{"compound": "AuPd6Ba2Ge", "space_group": "C2/m, no. 12", "method": "r2SCAN", "Ba 5d PDOS at EF (states/eV/Ba atom)": 0.20, "Pd 4d PDOS at EF (states/eV/Pd atom)": 0.18, "Au 5d PDOS at EF (states/eV/Au atom)": 0.065, "Ge 4s PDOS at EF (states/eV/Ge atom)": 0.041, "Ge 4p PDOS at EF (states/eV/Ge atom)": 0.59}
{"compound": "RuCePO", "space_group": "P4/nmm, no. 129", "method": "r2SCAN", "Ce 5d PDOS at EF (states/eV/Ce atom)": 0.12, "Ce 4f PDOS at EF (states/eV/Ce atom)": 1.90, "Ru 4d PDOS at EF (states/eV/Ru atom)": 0.34, "P 3p PDOS at EF (states/eV/P atom)": 0.094, "O 2p PDOS at EF (states/eV/O atom)": 0.032}
{"compound": "CoVP2", "space_group": "Pmc2_1, no. 26", "method": "r2SCAN", "V 3d PDOS at EF (states/eV/V atom)": 0.61, "Co 3d PDOS at EF (states/eV/Co atom)": 0.38, "P 3p PDOS at EF (states/eV/P atom)": 0.075}
{"compound": "AuFe2La6", "space_group": "Immm, no. 71", "method": "r2SCAN", "La 5d PDOS at EF (states/eV/La atom)": 0.77, "La 4f PDOS at EF (states/eV/La atom)": 0.085, "Fe 3d PDOS at EF (states/eV/Fe atom)": 0.60, "Au 5d PDOS at EF (states/eV/Au atom)": 0.049}
{"compound": "In7Rh4La3", "space_group": "C2/m, no. 12", "method": "r2SCAN", "La 5d PDOS at EF (states/eV/La atom)": 0.53, "La 4f PDOS at EF (states/eV/La atom)": 0.079, "Rh 4d PDOS at EF (states/eV/Rh atom)": 0.48, "In 5s PDOS at EF (states/eV/In atom)": 0.048, "In 5p PDOS at EF (states/eV/In atom)": 0.36}
{"compound": "Ir3CoBa2O12", "space_group": "C2/m, no. 12", "method": "r2SCAN+U", "Ba 5d PDOS at EF (states/eV/Ba atom)": 0.078, "Co 3d PDOS at EF (states/eV/Co atom)": 0.22, "Ir 5d PDOS at EF (states/eV/Ir atom)": 1.21, "O 2p PDOS at EF (states/eV/O atom)": 0.31}
{"compound": "InZn8Y3", "space_group": "R3m, no. 160", "method": "r2SCAN", "Y 4d PDOS at EF (states/eV/Y atom)": 1.12, "Zn 3d PDOS at EF (states/eV/Zn atom)": 0.012, "In 5s PDOS at EF (states/eV/In atom)": 0.073, "In 5p PDOS at EF (states/eV/In atom)": 0.28}
{"compound": "In3AgPd2YLa2", "space_group": "Amm2, no. 38", "method": "r2SCAN", "In 5p PDOS at EF (states/eV/In atom)": 0.64}
{"compound": "Al4NbTi5", "space_group": "P4/mmm, no. 123", "method": "r2SCAN", "Ti 3d PDOS at EF (states/eV/Ti atom)": 0.83, "Nb 4d PDOS at EF (states/eV/Nb atom)": 0.85, "Al 3p PDOS at EF (states/eV/Al atom)": 0.17}
{"compound": "Al2Au3Pd", "space_group": "C2/m, no. 12", "method": "r2SCAN", "Pd 4d PDOS at EF (states/eV/Pd atom)": 0.17, "Au 5d PDOS at EF (states/eV/Au atom)": 0.083, "Al 3p PDOS at EF (states/eV/Al atom)": 0.30}
{"compound": "Sr2Ag4ZnSn3", "space_group": "P-4m2", "method": "r2SCAN", "Sr 4d PDOS at EF (states/eV/Sr atom)": 0.61, "Ag 4d PDOS at EF (states/eV/Ag atom)": 0.072, "Zn 3d PDOS at EF (states/eV/Zn atom)": 0.005, "Sn 5s PDOS at EF (states/eV/Sn atom)": 0.039, "Sn 5p PDOS at EF (states/eV/Sn atom)": 0.62}
{"compound": "ScTi2Nb", "space_group": "P4/mmm", "method": "r2SCAN", "Sc 3d PDOS at EF (states/eV/Sc atom)": 1.32, "Ti 3d PDOS at EF (states/eV/Ti atom)": 1.61, "Nb 4d PDOS at EF (states/eV/Nb atom)": 0.58}